Computed values

Crystal & Symmetry & Case & Functional & Remark & Result \\
\hline
TiGe2 & Immm & (010) surface, 3.5 Å film & r2SCAN meta-GGA & doubtful & density of states within about 0.2 eV of the Fermi energy 0.151 states/eV per atom \\
SnTiS$_2$Se$_2$ & P2/m & - & DFT-LDA & - & density of states within about 0.2 eV of the Fermi energy 0.281 states/eV per atom \\
AgAu & R$\bar{3}$m & (11$\bar{2}$0) surface, 7.3 Å film & PBE+rVV10L & doubtful & density of states within about 0.2 eV of the Fermi energy 0.366 states/eV per atom \\
ordered Hf$_{0.5}$Ti$_{0.5}$N & Pmmn & (010) surface, 4.4 Å film & DFT-LDA & - & density of states within about 0.2 eV of the Fermi energy 0.455 states/eV per atom \\
vanadium(IV) oxide & - & (100) film, about 9 Å thick, with Se for the outermost O & r2SCAN meta-GGA & - & density of states within about 0.2 eV of the Fermi energy 0.303 states/eV per atom; spin polarization near the Fermi level 84.15 %; maximum spin magnetic moment on a single atom 1.210 μB \\
iron palladium & R$\bar{3}$m & (11$\bar{2}$0) surface, 6.8 Å film & DFT (PBE) & - & density of states within about 0.2 eV of the Fermi energy 1.001 states/eV per atom; spin polarization near the Fermi level -59.99 %; maximum spin magnetic moment on a single atom 3.071 μB \\
CrMoSi$_2$ & P2$_1$ & - & RPBE & - & density of states within about 0.2 eV of the Fermi energy 0.884 states/eV per atom \\
Nb$_4$N$_5$ & I4/m & (001) surface, 8.6 Å film & rev-vdW-DF2 & - & density of states within about 0.2 eV of the Fermi energy 0.376 states/eV per atom \\
Ni3Fe & Pmmn & (100) surface, 6.0 Å film & PW91 & - & density of states within about 0.2 eV of the Fermi energy 1.146 states/eV per atom; spin polarization near the Fermi level -70.94 %; maximum spin magnetic moment on a single atom 2.917 μB \\
Bi$_2$In$_2$Ni$_3$ & C2/m & (110) surface, 7.9 Å film & r2SCAN meta-GGA & - & density of states within about 0.2 eV of the Fermi energy 0.542 states/eV per atom \\
Pd$_3$Pt$_2$ & C2/m & (100) surface, 4.0 Å film & DFT (PBE) & - & density of states within about 0.2 eV of the Fermi energy 1.865 states/eV per atom \\
Ga$_2$PdLi & Fm$\bar{3}$m & (110) surface, 6.6 Å film & rev-vdW-DF2 & - & density of states within about 0.2 eV of the Fermi energy 0.394 states/eV per atom \\
CuSbS2 & Pmn21 & (100) surface, 3.9 Å film & DFT (PBE) & doubtful & density of states within about 0.2 eV of the Fermi energy 0.086 states/eV per atom \\
NiAs-type chromium(II) telluride & - & (10$\bar{1}$0) surface, 3.6 Å film & DFT (PBE) & - & density of states within about 0.2 eV of the Fermi energy 0.361 states/eV per atom; spin polarization near the Fermi level 99.06 %; maximum spin magnetic moment on a single atom 3.749 μB \\
Ni$_2$Mo$_2$W & C2/m & (100) surface, 7.9 Å film & DFT (PBE) & - & density of states within about 0.2 eV of the Fermi energy 0.963 states/eV per atom \\
ordered Ta$_{0.5}$Nb$_{0.5}$N & P$\bar{6}$m2 & (11$\bar{2}$0) surface, 7.4 Å film & DFT (PBE) & - & density of states within about 0.2 eV of the Fermi energy 0.478 states/eV per atom \\